First-principles data

MoHfTe in P4/nmm
functional: r²SCAN+rVV10
width of the photon-energy range with indefinite permittivity: 0.10 eV
chroma C*: 1
L*: 76
redness (a*): 1
colour coordinate b*: 0.00
minimum ħω_p over polarizations: 1.61 eV

Ir2CaGe2 in I4/mmm
functional: r²SCAN+rVV10
formation energy: -0.72 eV per atom

GaKF3 in P-31m
functional: HSE06
calculated minimum direct band gap: 6.37 eV

PbSi2O6 in C2
functional: r²SCAN
calculated minimum direct band gap: 2.52 eV

gamma′-NiFe3N
functional: r²SCAN
crystal density: 7.47 g/cc
energy above the lowest-energy combination of other phases: 54 meV atom⁻¹
E_coh: 4.74 eV per atom
density of states at the Fermi energy: 0.73 per eV per atom

Au3TaTe4 in I-42m
functional: HSE06
calculated minimum direct band gap: 0.52 eV

Sr2SnS3F2 in Pnma
functional: r²SCAN
formation energy: -2.43 eV per atom

CaPt2O4 in P42/mmc
functional: r²SCAN
minimum ħω_p over polarizations: 2.40 eV
α_sol (flat surface): 45 %
LSPR quality factor −ε′/ε″ (λ = 633 nm): 0.53
reflectance at 633 nm: 43 %
visible light transmittance of a film 10 nm thick: 82 %
polarization-dependent reflectance difference (633 nm): 44 points

cubic CaZrF6 in Fm-3m, compare: mixture
functional: RPBE against the same mixture
ΔE_RPBE vs. competing-phase mixture: -126 meV atom⁻¹

MgLi5OF5 in C2/m, NM calculation
functional: r²SCAN+U
calculated minimum direct band gap: 6.94 eV

NiSi2P3 in Imm2
functional: r²SCAN
total magnetic moment per atom: 0.00 Bohr magnetons per atom

SnPdCa in F-43m
functional: r²SCAN
mean atomic volume: 24.6 Å3/atom